PBE+D3(BJ) run on B1 NaF finished: computed direct gap Eg,dir = 6.256 eV [measured: band gap = 11.5 eV]
PBEsol run on ZnBi2Te4 (zinc bismuth telluride), freestanding sheet, constrained to the MnBi2Te4 lattice finished: computed direct gap Eg,dir = 1.002 eV
r2SCAN+D3(BJ)-ATM run on In2SbP [P-4m2] (remark: doubtful: the gap is so narrow that the bands may be crossed or inverted) finished: computed direct gap Eg,dir = 0.125 eV
HSE06@PBE run on Zn2GeSiN4 [P21, #4] finished: computed direct gap Eg,dir = 4.362 eV
GW (G₀W₀@PBE) run on ZB InP finished: computed direct gap Eg,dir = 0.901 eV [measured: band gap = 1.35 eV (sphalerite, at Γ)]
PBEsol run on AgCuO (silver copper oxide) [Cmme, #67], +3.6% uniaxial strain parallel to [001] finished: computed direct gap Eg,dir = 0.180 eV
HSEsol run on Pb2TiO4 (lead titanium oxide) [I4/mmm, #139] finished: computed direct gap Eg,dir = 2.580 eV
r²SCAN run on BiOF [Pbcm, #57] finished: computed direct gap Eg,dir = 3.632 eV [measured: BiOF (P4/nmm): band gap = 3.6 eV (direct)]
HSE06 run on CsRbSnCl6 (cesium rubidium tin chloride) [F-43m, #216] finished: computed direct gap Eg,dir = 3.937 eV
GFN1-xTB (tight binding) run on Si5GeN8 [Cc, #9], [001]–[010] shear strain: +2.25% finished: computed direct gap Eg,dir = 4.115 eV
GW (G₀W₀@PBE) run on Al2SeS [P-6m2, #187], +2.25% equibiaxial strain in (0001) finished: computed direct gap Eg,dir = 3.019 eV
HSEsol run on Zn5S4Se [I-4m2], +2.4% biaxial strain in the (001) plane finished: computed direct gap Eg,dir = 2.819 eV
HSE03 run on Ca2TiSnO6 (calcium titanium tin oxide) [P4/mmm, #123] finished: computed direct gap Eg,dir = 3.839 eV
PBE run on NaAgO (sodium silver oxide) [I4/mmm, #139], +2% uniaxial strain parallel to [001] finished: computed direct gap Eg,dir = 1.389 eV
HSE06@PBE run on CuPt-ordered Ga2PAs [R3m, #160] finished: computed direct gap Eg,dir = 1.475 eV [measured: GaP0.5As0.5 (alloy, F-43m): smallest direct gap = 2.04 eV (polycrystal, 1e+17 carriers per cm³, 300 K, electroreflectance)]
HSE06@PBE run on GeSSe [I212121, #24] finished: computed direct gap Eg,dir = 2.850 eV
HSE06 run on CuAlF4 (copper aluminum fluoride) [Cmmm, #65] finished: computed direct gap Eg,dir = 2.932 eV
HSE06@PBE run on In2Ga3Al3N8 (indium gallium aluminum nitride) [Pm, #6], Pm ordered phase, 53% dissimilar pairs finished: computed direct gap Eg,dir = 2.235 eV
PBE+D3 run on Ga3Al2Sb5 [R3m], +3% uniaxial strain along [11-20] (remark: doubtful: the gap is so narrow that the bands may be crossed or inverted) finished: computed direct gap Eg,dir = 0.038 eV [measured: Al0.4Ga0.6Sb (alloy, F-43m): band gap = 1.16 eV (300 K, cast ingot, p-type 8.6e17 to 2.8e18 cm-3, optical)]
PBE run on Li2HfMoO6 (lithium hafnium molybdenum oxide) [R3, #146] finished: computed direct gap Eg,dir = 2.557 eV
GW (G₀W₀@PBE) run on AsI3 [R-3, #148] finished: computed direct gap Eg,dir = 3.140 eV
HSE06@PBE run on BaSrGa4Te8 (barium strontium gallium telluride) [C2, #5], uniaxial strain ∥ [001]: +1.5%, transverse dimensions constant finished: computed direct gap Eg,dir = 1.274 eV
r²SCAN run on SiGe [I-4m2, #119] finished: computed direct gap Eg,dir = 0.776 eV
HSE06@PBE run on SnGe5N8 [R-3m, #166], under an applied pressure of 2 GPa finished: computed direct gap Eg,dir = 2.869 eV